At the HSE06@PBE level, ordered Ga$_{0.5}$Al$_{0.5}$N (P3m1) shows a calculated direct gap E$_{g}$,dir of 4.287 eV.